{"compound": "CsNa2Bi", "space_group": "Fm-3m", "method": "DFT (LDA)", "volume [Å³/atom]": 32}
{"compound": "Ag6SeO6", "space_group": "R-3", "method": "DFT-HSE06", "remark": "doubtful: it relaxed to a cell whose proportions differ from the given one's by over 8%", "volume [Å³/atom]": 14}
{"compound": "Sn2TiO4", "space_group": "P42/mbc", "system": "+1.5% uniaxial strain along [110]", "method": "DFT-PBEsol", "volume [Å³/atom]": 15}
{"compound": "SbGaN2", "space_group": "P3m1", "system": "at 3 GPa", "method": "DFT-PBEsol", "volume [Å³/atom]": 15}
{"compound": "MoAg4", "space_group": "I4/m", "method": "DFT-PBEsol", "volume [Å³/atom]": 17}
{"compound": "Rb2NaSbO4", "space_group": "I-4", "method": "B1WC", "volume [Å³/atom]": 20}
{"compound": "Cd2Zn3Ga3", "space_group": "R32", "method": "DFT-r2SCAN", "volume [Å³/atom]": 18}
{"compound": "In2AlSbAs2", "space_group": "Imm2", "method": "DFT-r2SCAN", "volume [Å³/atom]": 29}
{"compound": "Ti3MoAl2", "space_group": "P4/mmm", "method": "WC", "volume [Å³/atom]": 16}
{"compound": "SnHg2Zn3Se6", "space_group": "C2", "method": "DFT-PBEsol", "volume [Å³/atom]": 21}
{"compound": "PbSiGe2", "space_group": "Amm2", "method": "DFT-r2SCAN", "volume [Å³/atom]": 26}
{"compound": "Ca3Al2S5Se", "space_group": "R3", "method": "DFT-r2SCAN", "volume [Å³/atom]": 25}
{"compound": "W2Mo5Co", "space_group": "Pmmm", "method": "DFT-HSE06", "volume [Å³/atom]": 15}
{"compound": "SrCoNi3O8", "space_group": "R-3m", "method": "DFT-r2SCAN", "volume [Å³/atom]": 12}
{"compound": "In3AlP2Sb2", "space_group": "Amm2", "system": "-2% uniaxial strain along [100]", "method": "DFT-PBEsol", "volume [Å³/atom]": 28}
{"compound": "ZrV2CrC4", "space_group": "R3m", "method": "DFT-PBEsol", "volume [Å³/atom]": 10}